Simulation summary

Calculations on the gas-phase ion-pair formation e⁻ + SnMe3Br → SnMe3⁺ + Br⁻ + e⁻ with r2SCAN-D4//ωB97X-D3(BJ) (remark: not checked against measurements) yield an E_th (thermochemical, 0 K) of 6.76 eV.
Calculations on the gas-phase dissociative electron attachment e⁻ + GeMeF → GeF + CH3⁻ with B2GP-PLYP-D3(BJ)//ωB97X-D3(BJ) (remark: not checked against measurements) yield an E_th (thermochemical, 0 K) of 2.78 eV.
With CCSD(T)//ωB97X-D3(BJ), we obtain for the gas-phase dissociative electron attachment e⁻ + nPr → C3H6 + H⁻ (parent molecule: propyl radical) (remark: not checked against measurements) an E_th (thermochemical, 0 K) of 0.65 eV.
Calculations on dissociative ionization of gaseous TiCl2(OH) into TiCl(OH) + Cl⁺ + 2 e⁻ by electron impact with B2GP-PLYP-D3(BJ)//ωB97X-D3(BJ) (remark: not checked against measurements) yield an E_th (thermochemical, 0 K) of 17.55 eV.
With PBE0-D3(BJ)//ωB97X-D3(BJ), we obtain for the gas-phase ion-pair formation e⁻ + Sn(dmamp)2 → Sn(dmamp)⁺ + dmamp⁻ + e⁻ (dmamp: 1-dimethylamino-2-methyl-2-propoxo) (remark: not checked against measurements) an E_th (thermochemical, 0 K) of 7.33 eV.
Calculations on the gas-phase dissociative ionization e⁻ + SiPhCl2 → SiPhCl⁺ + Cl + 2 e⁻ with PBE0-D3(BJ)//ωB97X-D3(BJ) (remark: not checked against measurements) yield an E_th (thermochemical, 0 K) of 11.43 eV.
Calculations on the gas-phase dissociative ionization e⁻ + tBuNH2 → CH3C(CH2)(CH3)NH2⁺ (rearranged) + H + 2 e⁻ (parent molecule: tert-butylamine) with ωB97M-V//ωB97X-D3(BJ) yield an E_th (thermochemical, 0 K) of 9.12 eV.
Calculations on the electron-impact fragmentation of O3 gas into the cation O2⁺ and the atomic anion O⁻ (parent molecule: ozone) with CCSD(T)//ωB97X-D3(BJ) (remark: not checked against measurements) yield an E_th (thermochemical, 0 K) of 11.33 eV.
With r2SCAN-D4//ωB97X-D3(BJ), we obtain for F-atom loss on electron ionization of gaseous SiF(NCO) (products: Si(NCO)⁺ + F + 2 e⁻) (remark: not checked against measurements) an E_th (thermochemical, 0 K) of 13.32 eV.
Calculations on the polar dissociation of an isolated ZrF(OH)3 molecule to ZrF(OH)2⁺ and OH⁻ by electron impact with ωB97M-V//ωB97X-D3(BJ) (remark: not checked against measurements) yield an E_th (thermochemical, 0 K) of 10.52 eV.
With r2SCAN-D4//ωB97X-D3(BJ), we obtain for the gas-phase dissociative electron attachment e⁻ + Si(iBu)Cl3 → SiCl3 + iBu⁻ (remark: not checked against measurements) an E_th (thermochemical, 0 K) of 3.61 eV.
Calculations on the electron-impact fragmentation of TaO2F gas into the cation TaO2⁺ and the atomic anion F⁻ with CCSD(T)//ωB97X-D3(BJ) (remark: not checked against measurements) yield an E_th (thermochemical, 0 K) of 11.16 eV.
Calculations on the gas-phase dissociative ionization e⁻ + Ni(CO)(CNMe) → Ni(CO) + CNMe⁺ + 2 e⁻ (CNMe: methyl isocyanide) with PBE0-D3(BJ)//ωB97X-D3(BJ) (remark: not checked against measurements) yield an E_th (thermochemical, 0 K) of 13.30 eV.
With r2SCAN-D4//ωB97X-D3(BJ), we obtain for the gas-phase dissociative ionization e⁻ + PdCp(OH) → PdCp⁺ + OH + 2 e⁻ (remark: not checked against measurements; a ground state's spin is unsure) an E_th (thermochemical, 0 K) of 9.77 eV.
With r2SCAN-D4//ωB97X-D3(BJ), we obtain for the gas-phase dissociative ionization e⁻ + Rh(C5Me5)(CO) → Rh(CO) + C5Me5⁺ + 2 e⁻ (remark: not checked against measurements; a ground state's spin is unsure) an E_th (thermochemical, 0 K) of 9.60 eV.
With r2SCAN-D4//ωB97X-D3(BJ), we obtain for the gas-phase DEA reaction CFI + e⁻ → CI + F⁻ (remark: not checked against measurements) an E_th (thermochemical, 0 K) of 1.67 eV.
With PBE0-D3(BJ)//ωB97X-D3(BJ), we obtain for the gas-phase dissociative ionization e⁻ + BH3(OMe2) → BH3 + Me2O⁺ + 2 e⁻ (remark: not checked against measurements) an E_th (thermochemical, 0 K) of 10.40 eV.
Calculations on the gas-phase dissociative electron attachment e⁻ + GaMe2(CF3) → GaMe2⁻ + CF3 with r2SCAN-D4//ωB97X-D3(BJ) (remark: not checked against measurements) yield an E_th (thermochemical, 0 K) of 2.17 eV.
Calculations on H-atom loss on electron ionization of gaseous CHF2CN (products: CF2CN⁺ + H + 2 e⁻) (parent molecule: difluoroacetonitrile) with B2GP-PLYP-D3(BJ)//ωB97X-D3(BJ) (remark: this method's mean absolute error is over its lab check's limit) yield an E_th (thermochemical, 0 K) of 13.49 eV.
Calculations on the gas-phase ion-pair formation e⁻ + InEt(hmds) → In(hmds)⁻ + C2H5⁺ + e⁻ (hmds: bis(trimethylsilyl)amido) with r2SCAN-D4//ωB97X-D3(BJ) (remark: not checked against measurements) yield an E_th (thermochemical, 0 K) of 8.31 eV.
With ωB97M-V//ωB97X-D3(BJ), we obtain for the electron-impact fragmentation of VOCl gas into the cation VCl⁺ and the atomic anion O⁻ (remark: not checked against measurements; unsure, as CCSD(T) disagrees) an E_th (thermochemical, 0 K) of 12.23 eV.
With B2GP-PLYP-D3(BJ)//ωB97X-D3(BJ), we obtain for the gas-phase dissociative electron attachment e⁻ + AcOEt → CH3CHOC(O)CH3 + H⁻ (parent molecule: ethyl acetate) (remark: not checked against measurements) an E_th (thermochemical, 0 K) of 3.53 eV.
Calculations on the gas-phase dissociative electron attachment e⁻ + SiH → Si + H⁻ with r2SCAN-D4//ωB97X-D3(BJ) (remark: not checked against measurements) yield an E_th (thermochemical, 0 K) of 2.32 eV.
With ωB97M-V//ωB97X-D3(BJ), we obtain for the gas-phase dissociative electron attachment e⁻ + Al(C5Me5)Me2 → AlMe2⁻ + C5Me5 (remark: not checked against measurements) an E_th (thermochemical, 0 K) of 2.47 eV.
With PBE0-D3(BJ)//ωB97X-D3(BJ), we obtain for the gas-phase DEA pathway of FeCl(CO)4 with FeCl(CO)3⁻ as the ionic fragment and CO as the neutral fragment (remark: not checked against measurements; the double hybrid and the other functionals disagree) an E_th (thermochemical, 0 K) of -1.70 eV.
With B2GP-PLYP-D3(BJ)//ωB97X-D3(BJ), we obtain for I atom elimination from SiF2ClI upon gas-phase electron capture to leave the SiF2Cl⁻ anion (remark: not checked against measurements) an E_th (thermochemical, 0 K) of 0.70 eV.
With r2SCAN-D4//ωB97X-D3(BJ), we obtain for the gas-phase dissociative ionization e⁻ + GaCl2I → GaCl2⁺ + I + 2 e⁻ (remark: not checked against measurements) an E_th (thermochemical, 0 K) of 11.14 eV.
Calculations on the gas-phase ion-pair formation e⁻ + TeCl(OMe) → Te(OMe)⁺ + Cl⁻ + e⁻ with ωB97M-V//ωB97X-D3(BJ) (remark: not checked against measurements) yield an E_th (thermochemical, 0 K) of 7.49 eV.
With r2SCAN-D4//ωB97X-D3(BJ), we obtain for the gas-phase dissociative electron attachment e⁻ + Nb(OH)4 → Nb(OH)3 + OH⁻ (remark: not checked against measurements; a ground state's spin is unsure) an E_th (thermochemical, 0 K) of 3.12 eV.
With ωB97M-V//ωB97X-D3(BJ), we obtain for the gas-phase dissociative electron attachment e⁻ + Mo(NtBu)(OH) → Mo(NtBu)⁻ + OH (remark: not checked against measurements) an E_th (thermochemical, 0 K) of 4.23 eV.
Calculations on the polar dissociation of an isolated Mg(OH)2 molecule to Mg(OH)⁺ and OH⁻ by electron impact with B2GP-PLYP-D3(BJ)//ωB97X-D3(BJ) (remark: not checked against measurements) yield an E_th (thermochemical, 0 K) of 10.35 eV.
Calculations on F atom elimination from SiF3O upon gas-phase electron capture to leave the SiOF2⁻ anion with B2GP-PLYP-D3(BJ)//ωB97X-D3(BJ) (remark: not checked against measurements) yield an E_th (thermochemical, 0 K) of 2.61 eV.